CaAl2Ge2 (P6_3/mmc) was studied in r²SCAN, where its volume-normalized absorption cross section of a small nanosphere in water (400–700 nm) equals 4.7 μm²/μm³ and its volume-normalized absorption cross section of a small nanosphere in water (700–1350 nm) equals 1.1 μm²/μm³.
Within HSE06, barium molybdate (BaMoO4) (Pnma) is found to have a calculated minimum direct energy gap of 5.89 eV and a calculated fundamental gap including spin–orbit effects of 5.89 eV. Measurements on BaMoO4 (scheelite, I41/a) find an optical gap of 4.47 eV (powder, ball-milled 30 min at 850 rpm, crystallite size 27 nm, UV-Vis absorption) and an optical gap of 4.3 eV (powder, solid-state synthesis at 900 C, crystallite size 154 nm, UV-Vis absorption).
Within r²SCAN+U, Cs2NiSF6 (I4/mmm) is found to have a closest Ni–F contact distance of 1.90 Å, a closest S–F contact distance of 1.92 Å and a closest Cs–F contact distance of 2.96 Å.
Within r²SCAN, Y6Zn2In (Immm) is found to have an interband ε2 at 3 eV of 8.9 and an interband ε2 at 5 eV of 5.6.
La2AuZn4Al3 (P-4m2) was studied in r²SCAN, where its interband ε2 at 3 eV equals 12 and its interband ε2 at 5 eV equals 8.5.
Within r²SCAN+rVV10, Na2ZnPo2 (Ibam) is found to have a conduction-band density-of-states effective mass of 0.13 mₑ, a CB effective density of states at 300 K of 1.2e+18 cm⁻³, an energy distance from the lowest conduction band to the next of 0.88 eV, a hole mass of 0.85 mₑ, a valence-band density-of-states effective mass of 1.7 mₑ and an effective density of states at the valence band edge at 300 K of 5.5e+19 cm⁻³.
Within r²SCAN+rVV10, Ba2HTeF (I-4m2) is found to have a mean Bader effective charge QB of Ba of 1.48 e, a mean Bader effective charge QB of H of -0.71 e, a mean Bader effective charge QB of Te of -1.39 e and a mean Bader effective charge QB of F of -0.86 e.
Within r²SCAN+SOC, AgGaTeS (Cc) is found to have a spin-splitting energy ΔE (VB) of 22 meV, a valence-band spin-splitting constant of 0.56 eV Å, a conduction-band spin splitting of 10 meV and a conduction-band spin-splitting coefficient α of 0.53 eV Å.
Sr2MnAsO6 (I4/m) was studied in r²SCAN+U, where its conduction-band effective mass equals 0.82 mₑ.
Within r²SCAN, Ca3Cu8Sn4 (P6_3mc) is found to have a shear modulus of 35.7 GPa, an E-modulus of 93.2 GPa, a Poisson's ratio (μ) of 0.30, a density of 6.67 g cm⁻³, a hydrostatic bulk modulus of 79.0 GPa and an elastic anisotropy index Aᵁ of 0.17.
Within r²SCAN+U+rVV10, KTiSn2Cl8 (P2/m) is found to have an energy above hull (E_hull) of 71 meV per atom, a density of 2.96 g cm⁻³ and a heat of formation with spin-orbit effects included of -1.519 eV atom⁻¹.
BaCuCr2O8 (P-1) was studied in r²SCAN+U, where its magnetic Curie temperature equals 1.7 K, its mean-field critical temperature equals 4.3 K, its paramagnetic Curie temperature θp equals 4.3 K, its spin-wave bandwidth equals 4.6 meV, its magnon stiffness constant D equals 2.3 meV Å² and its exchange stiffness equals 0.01 pJ/m.
Bi2GaSe4Cl (C2/m) was studied in r²SCAN+SOC, where its r2SCAN gap with SOC equals 1.02 eV.
SrCoGe2O6 (C2/c) was studied in r²SCAN+U, where its band gap pressure coefficient equals -1.0 meV/GPa, its calculated dE_g/d ln V equals 0.10 eV, its calculated change in the smallest direct energy gap per unit volumetric strain equals 0.15 eV, its normalized volume derivative of the magnetic moment, (V/M)(dM/dV) equals 0.01 and its hydrostatic bulk modulus equals 108 GPa.
K2Be(SO4)2·2H2O (P21/c) was studied in r²SCAN shifted to the HSE06 gap, where its direct absorption onset at α = 1 μm⁻¹ equals 8.62 eV, its calculated absorption threshold measured from the band-gap energy equals 1.39 eV, its direct absorption onset at α = 10 μm⁻¹ equals 9.53 eV, its direct-transition absorption coefficient α(589 nm) equals 0.00 per μm and its ideal solar cell efficiency for a 0.5 μm thick absorber with direct absorption only equals 0.0 %.
Within r²SCAN+rVV10, Y3GeTe2 (C2/m) is found to have a principal EFG component Vzz at the Ge site of 0.35 ×10²¹ V/m², an asymmetry parameter of the electric field gradient at Ge of 0.16, a Ge quadrupolar coupling magnitude of 1.64 MHz and a position of the highest-frequency peak in the germanium NQR spectrum of 0.272 MHz.